{"formula": "K2SrV4O12", "sg": "P4/nbm", "xc": "r2SCAN meta-GGA", "modulus of rigidity [GPa]": 24, "Young's modulus [GPa]": 62}
{"formula": "(103)-oriented Sc2TcNi surface", "sg": "P4/mmm", "xc": "r2SCAN meta-GGA", "electron work function [eV]": 3.65}